DFT results

triclinic MnHCl$_{3}$ (P$\bar{1}$) by r2SCAN+U+rVV10 -> electrons per atom (filled shells, Mn 3d) 5.2, band centre from the valence band top (filled shells, Mn 3d) -2.91 eV, electrons per atom (filled shells, H 1s) 0.4, band centre from the valence band top (filled shells, H 1s) -6.32 eV, electrons per atom (filled shells, Cl 3p) 5.5, band centre from the valence band top (filled shells, Cl 3p) -2.67 eV
monoclinic Sc$_{4}$SiSeS$_{2}$ (P2/m) by r2SCAN -> electrons per atom (filled shells, Sc 3d) 1.9, band centre from the Fermi level (filled shells, Sc 3d) -3.22 eV, electrons per atom (filled shells, Si 3p) 3.4, band centre from the Fermi level (filled shells, Si 3p) -2.24 eV, electrons per atom (filled shells, Se 4p) 4.7, band centre from the Fermi level (filled shells, Se 4p) -4.85 eV
hexagonal Hf$_{6}$BP$_{2}$ (P$\bar{6}$2m) by r2SCAN -> electrons per atom (filled shells, Hf 5d) 3.1, band centre from the Fermi level (filled shells, Hf 5d) -2.35 eV, electrons per atom (filled shells, B 2p) 2.6, band centre from the Fermi level (filled shells, B 2p) -2.84 eV, electrons per atom (filled shells, P 3p) 3.7, band centre from the Fermi level (filled shells, P 3p) -4.47 eV
tetragonal Sr$_{2}$Cu$_{3}$AgAs$_{4}$ (P$\bar{4}$m2) by r2SCAN -> electrons per atom (filled shells, As 4p) 4.2, band centre from the Fermi level (filled shells, As 4p) -3.19 eV
orthorhombic Fr$_{2}$CuSb (Cmcm) by r2SCAN+rVV10 -> electrons per atom (filled shells, Cu 3d) 9.8, band centre from the valence band top (filled shells, Cu 3d) -1.97 eV, electrons per atom (filled shells, Sb 5s) 1.7, band centre from the valence band top (filled shells, Sb 5s) -8.32 eV, electrons per atom (filled shells, Sb 5p) 4.6, band centre from the valence band top (filled shells, Sb 5p) -1.33 eV
rhombohedral Na$_{6}$CoCl$_{8}$ (R$\bar{3}$m) by r2SCAN+U -> electrons per atom (filled shells, Co 3d) 7.2, band centre from the valence band top (filled shells, Co 3d) -2.63 eV, electrons per atom (filled shells, Cl 3p) 5.7, band centre from the valence band top (filled shells, Cl 3p) -1.42 eV
hexagonal Sr(SeH)I (P6$_{3}$mc) by r2SCAN+rVV10 -> electrons per atom (filled shells, H 1s) 0.8, band centre from the valence band top (filled shells, H 1s) -5.95 eV, electrons per atom (filled shells, Se 4p) 5.0, band centre from the valence band top (filled shells, Se 4p) -1.37 eV, electrons per atom (filled shells, I 5p) 5.7, band centre from the valence band top (filled shells, I 5p) -1.21 eV
monoclinic Cr$_{5}$As (C2/m) by r2SCAN -> electrons per atom (filled shells, Cr 3d) 5.0, band centre from the Fermi level (filled shells, Cr 3d) -2.38 eV, electrons per atom (filled shells, As 4s) 1.6, band centre from the Fermi level (filled shells, As 4s) -12.10 eV, electrons per atom (filled shells, As 4p) 3.8, band centre from the Fermi level (filled shells, As 4p) -4.84 eV
Ta5V5Ga6 (Pm) by r2SCAN -> electrons per atom (filled shells, Ta 5d) 4.0, band centre from the Fermi level (filled shells, Ta 5d) -2.10 eV, electrons per atom (filled shells, V 3d) 3.9, band centre from the Fermi level (filled shells, V 3d) -1.52 eV, electrons per atom (filled shells, Ga 4s) 1.1, band centre from the Fermi level (filled shells, Ga 4s) -7.12 eV
rhombohedral SrSiH (R$\bar{3}$m) by r2SCAN -> electrons per atom (filled shells, Si 3p) 3.2, band centre from the Fermi level (filled shells, Si 3p) -3.58 eV, electrons per atom (filled shells, H 1s) 1.6, band centre from the Fermi level (filled shells, H 1s) -3.88 eV
sodium bismuth fluoride (P4/mmm, #123) by r2SCAN -> electrons per atom (filled shells, Bi 6s) 1.9, band centre from the valence band top (filled shells, Bi 6s) -7.10 eV, electrons per atom (filled shells, Bi 6p) 0.9, band centre from the valence band top (filled shells, Bi 6p) -3.95 eV, electrons per atom (filled shells, F 2p) 5.7, band centre from the valence band top (filled shells, F 2p) -2.56 eV
Pt6ZnBi (P4/mmm) by r2SCAN -> electrons per atom (filled shells, Bi 6p) 2.9, band centre from the Fermi level (filled shells, Bi 6p) -5.52 eV
orthorhombic AgGaP$_{2}$S$_{6}$ (Pbca) by r2SCAN+rVV10 -> electrons per atom (filled shells, S 3p) 4.5, band centre from the valence band top (filled shells, S 3p) -2.90 eV
monoclinic La$_{4}$Pt$_{5}$Au$_{2}$ (P2/m) by r2SCAN -> electrons per atom (filled shells, Au 5d) 9.6, band centre from the Fermi level (filled shells, Au 5d) -5.00 eV
tetragonal LaY$_{2}$AlC (P4/mmm) by r2SCAN -> electrons per atom (filled shells, La 5d) 2.1, band centre from the Fermi level (filled shells, La 5d) -1.68 eV, electrons per atom (filled shells, La 4f) 0.2, band centre from the Fermi level (filled shells, La 4f) -1.25 eV, electrons per atom (filled shells, Y 4d) 1.8, electrons per atom (filled shells, Al 3p) 2.6
cubic Ni$_{3}$PtO (Pm$\bar{3}$m) by r2SCAN -> electrons per atom (filled shells, Ni 3d) 8.7, band centre from the Fermi level (filled shells, Ni 3d) -1.95 eV, electrons per atom (filled shells, Pt 5d) 9.2, band centre from the Fermi level (filled shells, Pt 5d) -2.86 eV, electrons per atom (filled shells, O 2p) 5.0, band centre from the Fermi level (filled shells, O 2p) -7.86 eV
tetragonal TlAgMgF$_{6}$ (P4$_{2}$nm) by r2SCAN -> electrons per atom (filled shells, F 2p) 5.7, band centre from the valence band top (filled shells, F 2p) -4.16 eV
monoclinic TlCrAsO$_{6}$ (C2) by r2SCAN -> electrons per atom (filled shells, As 4s) 0.7, band centre from the valence band top (filled shells, As 4s) -10.06 eV, electrons per atom (filled shells, As 4p) 1.1, band centre from the valence band top (filled shells, As 4p) -6.32 eV, electrons per atom (filled shells, O 2p) 4.9, band centre from the valence band top (filled shells, O 2p) -3.70 eV
hexagonal Sc$_{3}$IrPd$_{2}$Sn$_{3}$ (P$\bar{6}$2m) by r2SCAN -> electrons per atom (filled shells, Sc 3d) 1.8, band centre from the Fermi level (filled shells, Sc 3d) -2.13 eV, electrons per atom (filled shells, Ir 5d) 8.2, band centre from the Fermi level (filled shells, Ir 5d) -2.92 eV, electrons per atom (filled shells, Pd 4d) 9.3, band centre from the Fermi level (filled shells, Pd 4d) -3.55 eV
Co5GaAl4 (P4/mmm) by r2SCAN -> electrons per atom (filled shells, Co 3d) 8.1, band centre from the Fermi level (filled shells, Co 3d) -2.09 eV, electrons per atom (filled shells, Ga 4s) 1.0, band centre from the Fermi level (filled shells, Ga 4s) -7.98 eV, electrons per atom (filled shells, Ga 4p) 2.4, band centre from the Fermi level (filled shells, Ga 4p) -4.76 eV
monoclinic Na$_{2}$CdPuSe$_{4}$ (P2/m) by r2SCAN+rVV10 -> electrons per atom (filled shells, Cd 4d) 10, band centre from the valence band top (filled shells, Cd 4d) -7.83 eV, electrons per atom (filled shells, Pu 6d) 2.4, electrons per atom (filled shells, Pu 5f) 5.1, band centre from the valence band top (filled shells, Pu 5f) -1.35 eV, electrons per atom (filled shells, Se 4p) 4.8
tetragonal Sr$_{4}$YTe$_{5}$ (I4/m) by r2SCAN+rVV10 -> electrons per atom (filled shells, Y 4d) 2.0, electrons per atom (filled shells, Te 5s) 1.8, band centre from the Fermi level (filled shells, Te 5s) -12.25 eV, electrons per atom (filled shells, Te 5p) 5.2, band centre from the Fermi level (filled shells, Te 5p) -3.84 eV
orthorhombic SrGeSe$_{2}$ (Pmc2$_{1}$) by r2SCAN+rVV10 -> electrons per atom (filled shells, Ge 4s) 1.7, band centre from the valence band top (filled shells, Ge 4s) -7.04 eV, electrons per atom (filled shells, Ge 4p) 2.2, electrons per atom (filled shells, Se 4p) 4.8, band centre from the valence band top (filled shells, Se 4p) -2.23 eV
orthorhombic La$_{2}$Zn$_{2}$Sn (Cmmm) by r2SCAN -> electrons per atom (filled shells, La 5d) 2.5, band centre from the Fermi level (filled shells, La 5d) -1.69 eV, electrons per atom (filled shells, La 4f) 0.2, band centre from the Fermi level (filled shells, La 4f) -1.13 eV, electrons per atom (filled shells, Zn 3d) 9.9, band centre from the Fermi level (filled shells, Zn 3d) -7.29 eV